We ran transition-state theory on optB88-vdW//r2SCAN+rVV10 on HfI4 adsorbed on a full inhibitor layer of (dimethylamino)trimethylsilane (bound by SiMe3(NMe2) + H* → SiC3H9* + C2H7N; 2.5 per nm²), less one molecule per cell, on amorphous HfO2 film surface with an areal OH density of 6.7/nm² (at a gas pressure of 10 Pa, in a 1.19 nm² simulation cell) (remark: not checked against measurements; it binds more strongly between the inhibitors; one patch of a glass that a learned potential made; with estimated vibrations) and found that its log10 of the equilibrium site occupancy (fraction of sites) by the intact molecule at 250 °C, neglecting reactions is -3.8.
When H2 adsorbed on a full inhibitor layer of ethanethiol (bound by EtSH + OH* → C2H5S* + H2O; 4.5 per nm²) on amorphous Al2O3 film surface with an areal OH density of 7.2/nm² (at a gas pressure of 10 Pa, in a 1.11 nm² simulation cell) is calculated with transition-state theory on ωB97M-V//r2SCAN+rVV10 (remark: r2SCAN+rVV10 missed its lab check on layers' densities and losses; one patch of a glass that a learned potential made; the slab has a lower form), the log10 of the equilibrium site occupancy (fraction of sites) by the intact molecule at 250 °C, neglecting reactions is -7.7.
When (tert-butylimido)tris(dimethylamido)tantalum adsorbed on a full inhibitor layer of (dimethylamino)trimethylsilane (bound by SiMe3(NMe2) + H* → SiC3H9* + C2H7N; 0.7 per nm²) on methylated amorphous SiO2 (a model of SiOCH), with 2.8 Si-CH3 and 1.4 OH per nm² (1.45 nm² cell, gas at 10 Pa) is calculated with transition-state theory on r2SCAN+rVV10 (remark: not checked against measurements; one patch of a glass that a learned potential made; the slab may have a lower form; with estimated vibrations), the log10 of the equilibrium site occupancy (fraction of sites) by the intact molecule at 250 °C, neglecting reactions is -7.8.
When tricarbonyl(2,3-dimethylbutadiene)ruthenium adsorbed on a full inhibitor layer of 3-hexyne (bound by hexyne → C6H9* + ½ H2; 3.2 per nm²), less one molecule per cell, on bare Ru(0001) surface (at a gas pressure of 10 Pa, in a 1.57 nm² simulation cell) is calculated with transition-state theory on optB88-vdW//r2SCAN+rVV10 (remark: not checked against measurements; the adsorbed precursor has a lower state, perhaps behind a barrier; with estimated vibrations), the log10 of the equilibrium site occupancy (fraction of sites) by the intact molecule at 250 °C, neglecting reactions is -8.9.